| Crystal | System | Functional | Remark | ΔE_elec of reaction [eV] | Reaction Gibbs energy at 200 °C with all gaseous species at partial pressures of 1 bar [eV] | Reaction Gibbs energy at 300 °C with all gaseous species at partial pressures of 1 bar [eV] | Reaction Gibbs energy at 400 °C with all gaseous species at partial pressures of 1 bar [eV] |
|---|---|---|---|---|---|---|---|
| the reaction 1/2 [Cu(Me-amd)]2(g) + 7/6 [AlCl3]2(g) + 7/2 H2(g) → CuAl2(s) + 1/3 AlH2(Me-amd)(g) + 2/3 CH3CHNCH3(g) + 2/3 HCN(g) + 7 HCl(g) | Me-amd: N,N'-dimethylacetamidinate | r²SCAN+rVV10//rev-vdW-DF2 | this method missed its lab check, putting depositions too far uphill | 9.05 | 6.16 | 5.60 | 5.05 |